At the LC-ωPBE-D3(BJ)/SMD//B3LYP-D4 level, water-induced Si–Si bond scission in the SiH₂F-SiH₃ cluster model of silicon in aqueous solution (microsolvated by 3 additional waters, in pure water, associative channel) (remark: this method missed its lab check) shows a free energy of the pre-reaction complex with respect to the isolated reactants at 25 °C of 16.7 kJ mol⁻¹, a free-energy difference at 25 °C (first intermediate, an adduct, minus separated reactants) of 64.1 kJ mol⁻¹, a Gibbs free energy of the second intermediate (bond cleaved, new group on the central atom) relative to the separated reactants at 25 °C of 93.6 kJ mol⁻¹, a free energy at 25 °C of the third activated complex (3 hydrogen transfers) with the separated reactants taken as zero of 93.8 kJ mol⁻¹ and a Gibbs free energy of the product complex relative to the separated reactants at 25 °C of -83.0 kJ mol⁻¹. According to r2SCAN+rVV10, the reaction BuSH → C4H9S* + H* (by C-H scission; BuSH = butanethiol) on bare Pt(111) (1.07 nm² cell) (remark: not checked against measurements; its electronic state is in doubt) has a ΔE_rxn (separated reactants → adsorbed products, surface annealed) of -2.07 eV. According to r2SCAN with HSE06 band edges, S substituting for F in alpha-aluminum trifluoride (remark: such peaks were too low in GaN; this method missed its lab check on levels) has a luminescence band maximum for radiative capture of a hole by the defect with charge -1 of 5.03 eV. According to r2SCAN ΔSCF on r2SCAN+rVV10 geometries, a surface Si atom (bonded to Cl and 2 Si, and to C of the adsorbate; 1.9 Å below the adsorbate-free surface's top heavy atom) beside reacted HCOOH (inserted into a surface Si-Si bond) on Cl-terminated Si(100)-(2×1) (one Cl per dimer atom) (0.85 nm⁻² coverage) (remark: other products may be lower) has a Si 2p3/2 BE (vs. E_vac of the adsorbate-free surface, one-point calibration to experiment) of 105.83 eV, a Si 2p3/2 core-level shift with respect to the substrate line of 0.90 eV, an initial-state contribution to the substrate-referenced silicon 2p3/2 binding-energy shift of 0.44 eV and a final-state contribution to the Si 2p3/2 core-level shift relative to the substrate peak of 0.46 eV. According to ωB97M-V without VV10//ωB97X-D3(BJ), gaseous Ir(O)H (name: hydridooxoiridium) has a dipole moment μ of 2.84 D. At the r2SCAN+rVV10 level, ClF₃ on clean Co(0001) (coverage 1.19 per nm², reacted: split into Cl (on Co) and 3 × F (on Co), 3 Cl-F bonds opened) shows a net Bader charge on the adsorbate's original atoms of -2.65 e, a Φ(with adsorbate) − Φ(without adsorbate) of 0.34 eV and an adsorbate magnetic moment, Hirshfeld spin analysis, magnitude of 0.43 Bohr magnetons. At the PBEsol + Landauer transport level, Co substituting for Si at the asymmetric 61.9° grain boundary (1 -5 5)/(-7 -1 1) (Σ17) in fluorite CoSi2 (antisites at 1.98 at./nm² in the lowest-energy distribution found) (remark: the same calculation in r2SCAN missed its lab check on pure metals' clean boundaries; includes any change in the boundary's own structure; may depend on the cell's size; without spin, though a magnetic state lies lower; may not be converged) shows a ΔγGB (specific resistance change from the clean GB) of -0.010 fΩ m². According to LAK on r2SCAN geometries, an In atom (bonded to 4 O at 2.01 to 2.12 Å) in a-InGaO (In:Ga = 1:1) (quenched, defect-free, sample ID 4) (remark: such values missed their lab check, which had only other elements; a learned potential made the glass) has a nuclear quadrupole interaction constant C_Q(¹¹⁵In) of -314 MHz. According to RPBE//rev-vdW-DF2, the reaction Hf(CH3)2(Cp)* → Hf(CH3)(Cp)* + CH3* on Si-terminated HfSi(210) (axes b < c < a) has an Ea from the adsorbed reactant of 0.86 eV. At the B2GP-PLYP-D3(BJ)//ωB97X-D3(BJ) level, the polar dissociation of an isolated HCOCl molecule to HCO⁺ and Cl⁻ by electron impact (remark: not checked against measurements) shows a 0 K thermochemical limit for the reaction of 8.10 eV. According to DFT (r2SCAN), silver at the [1-10] tilt Σ11 (113) symmetric coincidence-site-lattice grain boundary in FCC Rh (areal solute density 1/0.84 nm⁻²) (remark: this method missed its lab check) has an E_seg at the most favorable segregation site, relative to a substitutional site in bulk Rh (negative if bound) of -0.37 eV. According to hybrid DFT (HSE06), the Ge-F pair (Ge(In)–Fᵢ) in bixbyite indium sesquioxide in Ia-3, no. 206 (charge +1, spin 1/2, on the In site with 6 O at a mean 2.18 Å, about C1 symmetry, nucleus: In with 1 F at 2.14 Å and 6 O at 2.14 to 2.29 Å, 2.29 Å from the atom with the most spin) (remark: a lower, rearranged state exists; the isotropic part lacks core polarization) has a principal ¹¹⁵In hyperfine coupling constant of smallest magnitude of -31.3 MHz, a principal ¹¹⁵In hyperfine coupling constant of intermediate magnitude of -32.7 MHz and a largest-magnitude principal value of the ¹¹⁵In hyperfine tensor of -34.7 MHz. At the DFT (r2SCAN) level, the 12 Zn atoms in a-InZnO (In:Zn = 5:1) (quenched, defect-free, sample ID 1) (remark: not checked against measurements; a learned potential made the glass) shows a one-sigma scatter of initial-state 1s BE shifts among Zn atoms of 0.24 eV, a lowest Zn 1s core-electron binding energy (CEBE) shift from the site average in the initial-state picture of -0.48 eV and a maximum ΔEB(Zn 1s) (initial-state, relative to the atoms' mean) of 0.45 eV. According to r2SCAN-D4/SMD//B3LYP-D4 with 12 explicit outer waters, the reaction [Sb(OH)₃] + Cl⁻ + H⁺ ⇌ [SbCl(OH)₂] + H₂O in aqueous solution (remark: not checked against measurements, and ωB97M-V/SMD's mean absolute error on binding constants is 1.8 log units) has a decimal logarithm of the equilibrium constant K at 25 °C of -2.3. According to DFT (PBEsol), the band of the antisymmetric N-H stretch of hydrogen-bonded NH2 bonded to Si (one mode per cell) at the reacting site after the step N-H* + HfCp(NMe2)3 → N-Hf(C5H5)(NMe2)2* + HNMe2 on β-Si3N4(0001) with 6.0 NH2 and 6.0 NH per nm² (1.5 nm² cell) (remark: not checked against measurements; the product may have lower forms) has an IR intensity per cell with the field normal to the surface of 36 km/mol. At the r2SCAN+rVV10 level, charge-compensated Gd-doped tetragonal Hf₀.₅Zr₀.₅O₂ (P42/nmc) with Gd on 18.8% of cation sites and vacancies on 4.69% of O sites (cell and ions relaxed to zero stress, single Hf₁₃Zr₁₃Gd₆O₆₁ SQS cell) (remark: not checked against measurements; the tetragonal cell is distorted, and is tetragonal only on average; nearer to cubic than to tetragonal) shows a minimum pseudocubic lattice parameter of 5.141 angstrom, a middle pseudocubic lattice parameter of 5.151 angstrom and a longest pseudocubic lattice constant of 5.153 angstrom. At the HSE06//r2SCAN+rVV10 level, the reaction Cl(surface) + HF(g) → F(surface) + HCl(g) on Si0.5Ge0.5(100)-(2×1), with one Cl on each dimer atom, after replacing 4.9 Cl per nm² by F (1.23 nm² cell) (remark: r2SCAN+rVV10 missed its lab check on metals; a rebuilt layer, which a real surface needn't reach; one random arrangement of the alloy) shows a mean ΔE_rxn from zero up to this coverage of -0.08 eV and an average reaction energy from 3.3 per nm² to this coverage of 0.16 eV. At the r2SCAN with semicore states level, an O atom (bonded to 1 In, 1 Ga and 1 Zn at 1.83 to 2.12 Å) in amorphous InGaZnO4 (defect-free, quenched sample 1) (remark: such values missed their lab check; a learned potential made the glass) shows a ¹⁷O quadrupole coupling C_Q (eQV_zz/h) of 5.00 MHz. At the r2SCAN+rVV10 level, the reaction Si-O + H2O → Si-OH + H-O of one molecule with one Si-O bond in Hf₂Si₂O₅N₂ in the amorphous state (reaction at one typical bond 1.7 Å long, with 3 O and 1 N around the attacked silicon and 2 Si and 1 Hf around the outgoing oxygen, whose remaining bonds lie 121° and 127° from the reacting bond) (remark: this method missed its lab check on reaction energies; a learned potential made the glass; other bonds change too; the search is unsure in glasses with a metal) shows a reaction energy ΔE referenced to the isolated molecule and the bare glass, negative if favorable of 0.53 eV. According to DFT (r2SCAN), the 180° domain wall on the (11-20) plane in wurtzite LiI (armchair domain wall between opposite polarities, -3% biaxial strain transverse to the polar axis) (remark: not checked against measurements) has a domain wall formation energy per unit area of 36.6 mJ/m², a domain-wall migration barrier per unit area of 39.8 mJ/m² and a polarization change across the domain wall of 48.6 μC/cm2. At the r2SCAN+rVV10 level, monoclinic (P21/c) ZrO2 with Sc on 6.25% of the cation sites and compensating vacancies on 1.56% of the O sites (clamped to the polar phase's (001) plane at +3% biaxial strain, in its own lowest orientation, one quasi-random Zr30Sc2O63 cell) (remark: not checked against measurements) shows a mean static k value at fixed strain of 19.8, a clamped out-of-plane static permittivity, with the long and twofold axes both in the film plane of 21.4, a direction-averaged optical permittivity of 4.81, a minimum principal value of the static relative permittivity tensor at fixed strain of 17.0, a middle eigenvalue of the static dielectric tensor at fixed strain of 20.7 and a largest principal static εr at constant strain of 21.5. According to DFT (r2SCAN), H_i in a-In-Ga-Zn-O (In:Ga:Zn = 4:2:3) (168-atom supercell, sample 4, EF at the CBM, referenced to ½H₂) (remark: a learned potential made the glass; not checked against measurements; includes a lasting rearrangement of the glass) has a formation energy of a hydroxyl with two nearby trapped electrons at the most stable site in charge state -1 of 0.45 eV. According to PBE0-D3(BJ) on r2SCAN+rVV10 geometries, one He atom in Ga₂O₃ in the amorphous state (deepest energy well in a single cell, centered 2.51 Å from the closest atom of the undisturbed matrix, with a closest contact of 2.54 Å between He and O) (remark: not checked against measurements; a learned potential made the glass) has a binding energy of the dissolved species in the host (free gas as zero, negative if bound) of 0.09 eV. At the B2GP-PLYP-D3(BJ)//ωB97X-D3(BJ) level, the gas-phase dissociative electron attachment e⁻ + HfCpF3 → HfF3 + Cp⁻ (remark: not checked against measurements) shows a 0 K thermochemical limit for the reaction of 2.65 eV.